{"formula": "EuCr2O4", "sg": "P2/c", "xc": "r²SCAN+U", "highest magnetic moment on any atom [μB]": 6.62, "spontaneous magnetization [T]": 0.94, "ferromagnetic stabilization energy relative to the lowest competing magnetic order [meV per magnetic atom]": -30}
{"formula": "RbLuMnTe3", "sg": "Cmcm", "xc": "r²SCAN+rVV10", "highest magnetic moment on any atom [μB]": 4.24, "spontaneous magnetization [T]": 0.00, "ferromagnetic stabilization energy relative to the lowest competing magnetic order [meV per magnetic atom]": -71}
{"formula": "Fe2NiBe3", "sg": "P6_3/mmc", "xc": "DFT (r2SCAN)", "highest magnetic moment on any atom [μB]": 2.70, "spontaneous magnetization [T]": 1.10, "absolute DOS spin polarization at E_F [%]": 51, "ferromagnetic stabilization energy relative to the lowest competing magnetic order [meV per magnetic atom]": 26.3}
{"formula": "CoMn(TeO3)2", "sg": "Cm", "xc": "r²SCAN+U", "highest magnetic moment on any atom [μB]": 4.23, "spontaneous magnetization [T]": 0.00, "ferromagnetic stabilization energy relative to the lowest competing magnetic order [meV per magnetic atom]": -3}